DFT results

According to r2SCAN+rVV10, MoCl5 adsorbed on a full inhibitor layer of 1,2-ethanedithiol (bound by ethanedithiol + OH* → C2H5S2* + H2O; 2.7 per nm²) on amorphous Al$_{2}$O$_{3}$ surface with an OH density of 7.2 nm⁻² (surface cell area 1.11 nm²) (remark: one patch of a glass that a learned potential made; the reference layer relaxed to a lower form; the slab has a lower form) has a shortest distance from the molecule's Mo to an inhibitor's S of 2.53 Å, a vertical distance of the precursor's Mo above the undisturbed layer's highest heavy atom of 0.3 Å and a net Bader charge on the adsorbed molecule of -0.34 e.